Task: estimate the r2SCAN+rVV10 result for the reaction Si2H6(g) → Si2H5* + H* (dissociative adsorption) at two bonded surface atoms (bare Ge and bare Ge) on otherwise H-terminated Ge(110) (1.36 nm² cell).
Answer: length of the newly formed Si-Ge bond in the product 2.40 angstrom and length of the newly formed H-Ge bond in the product 1.54 angstrom